Simulation summary

When the Mo_i defect in monoclinic HfO2 (#14) (spin state with total moment 1 μB for defect charge +3 and 2 μB for defect charge +2, metastable form of the defect at charge +2) is calculated with DD-r2SCAN (remark: a lower electronic state was found; the host also self-traps holes; such values missed their lab check), the vertical emission energy for radiative capture of a hole by the defect in charge state +2 is 2.10 eV and the optical ionization energy (vertical) for hole detrapping from charge +3 is 5.00 eV.